Crystal  Symmetry  Case  Functional  Result
TiTaAlC  P63mc  -  DFT (r2SCAN)  computed band gap Eg 0.00 eV
SrZrAu2Zn2  P-3m1  -  GAM  mean atomic volume 22.9 Å³ per atom
BaSrPCl  R3m  -  DFT (r2SCAN)  a 4.539 Å; c-axis length 22.04 Å; ρ 3.691 g/cm^3; nearest-neighbor distance averaged over all atoms 3.116 Å
MnRuPdAl  F-43m  using the MnRuNiAl cell parameters  PET-OMat-S (machine-learned potential)  lowest optical phonon frequency at Γ (imaginary shown as negative) 203.9 cm-1
CsRbOsO2F4  Cm  (001) in-plane biaxial strain of +3%, no out-of-plane cell relaxation  B1WC  computed direct band gap 2.958 eV
Rb4AlGa3Si2Ge2  Imm2  -  DFT (r2SCAN)  formation enthalpy -0.19 eV atom⁻¹
K2LaBiSe4  P2/m  -  PET-MAD-S 1.6 (machine-learned potential)  mean atomic volume 31.5 Å³ per atom
BaLa2Pt3Sn3  R32  -  DFT-PBEsol  mean atomic volume 25.3 Å³ per atom